Computed values

Ra2CuAsF2 in R3m by DFT-PBEsol -> volume 23.4 Å³/atom
LaThBeSi3 in Imm2 by r²SCAN+rVV10 -> volume 20.1 Å³/atom
Cs2TiN2 in Ibam by r²SCAN+rVV10 -> volume 24.3 Å³/atom
Y2Mg3P4 in P63mc by DFT-r2SCAN -> volume 22.3 Å³/atom
Mg4CdIn in Amm2 by DFT-r2SCAN -> volume 21.9 Å³/atom
ScNi2Si2 in I4/mmm by DFT-r2SCAN -> volume 13.7 Å³/atom
LiSbS2 in C2/c by DFT-r2SCAN -> volume 21.6 Å³/atom
Li2SnGe2 in P4/mbm by DFT-r2SCAN -> volume 18.3 Å³/atom